Calculated properties

[r²SCAN + spin-orbit coupling] HfNi3 (R-3m), r2SCAN structure: Fermi velocity averaged over the Fermi surface = 3.95 ×10⁵ m/s
[r²SCAN+rVV10] Ta(NMe2)5 adsorbed on Si(100)-(2×1), with one F on each dimer atom, coverage 0.85 per nm², intact (remark: at best metastable, as a reacted form is lower in r2SCAN+rVV10): net QTAIM charge of the adsorbate = 0.13 e, vacuum level shift upon adsorption = -1.84 eV
[DD-r²SCAN] baddeleyite-type hafnia, pair made of a Sn-on-Hf substitution and an O-site vacancy, on the O site with 3 Hf neighbours at a mean 2.08 Å, net spin 0 μB at charge +2 and 1 μB at charge +1, in a metastable form at charge +1 (remark: one charge is never the lowest (negative U); the host also self-traps holes; such values missed their lab check): full width at half maximum of the emission band at 0 K for hole capture at charge +1 = 0.56 eV
[TASK] amorphous In-Sb oxide (In:Sb = 5:1) (remark: a learned potential made the glass; not checked against measurements): mean m_n* = 0.249 m_e